Calculated properties

Compound	Case	Theory	Remark	Result
monoclinic (P21/c) Hf0.5Zr0.5O2 with uncompensated vacancies on 1.56% of the O sites	clamped to the polar phase's (111) plane at 0% biaxial strain, in its own lowest orientation, one quasi-random Hf16Zr16O63 cell	PBEsol	not checked against measurements; the monoclinic phase is strongly distorted	average clamped static dielectric constant 24.9; clamped out-of-plane static permittivity, long axis ≈55° and twofold axis ≈55° from the film normal, normal within its acute angle 21.7; mean optical dielectric constant 5.31; smallest principal component of the clamped static dielectric tensor 16.8; intermediate principal value of the clamped static dielectric tensor 23.5; largest eigenvalue of the static dielectric tensor at fixed strain 34.3
Pca2₁ ZrO2 with 6.25% Ce on the cation sites	(111) epitaxial film, -1% biaxial strain, alloy modeled by one Zr30Ce2O64 SQS	r2SCAN+rVV10	not checked against measurements	average clamped static dielectric constant 25.7; out-of-plane static relative permittivity of the film, strain-clamped 26.4; mean optical dielectric constant 5.19; static k value along the long a-axis at fixed strain 21.8; ε22^S (static) 27.0; static dielectric constant along the polar c axis at fixed strain 28.3